DFT results

Crystal  Space group  Method  Remark  net magnetization [μB/atom]
VSrO3F  R3, #146  DFT-r2SCAN  -  0.0
K3SmSb2  Ibam  HSEsol  4f moments left out  0.0
SnRhCoV  F-43m, #216  DFT-r2SCAN  -  0.8
HgBaGe2O6  P-1, #2  DFT-r2SCAN  -  0.0
hexagonal YGaO3  P63cm  DFT-r2SCAN  -  0.0
Lu2CuMnO5  P-6m2  r2SCAN+U  -  0.0
Sn4Ni3Co  P-3m1, #164  DFT-r2SCAN  -  0.0
Ca5TeS4  R-3m  r2SCAN+rVV10  -  0.0